Calculated properties

Q: What does DFT (PBEsol) give for P substituting for O in CsRbSn2O3 in R-3m (1 in 12) (remark: doubtful)?
A: The net spin magnetisation per cell is 0.333 μ_B and the highest spin magnetic moment among all atomic sites is 0.132 μ_B.

Task: estimate the AM05 result for a neutral Sc-on-Mg antisite in MgScPd6 in P4/mmm (32-atom cell, from the pure elements) (remark: doubtful: it includes the strain energy of another functional's geometry).
Answer: defect formation energy -1.66 eV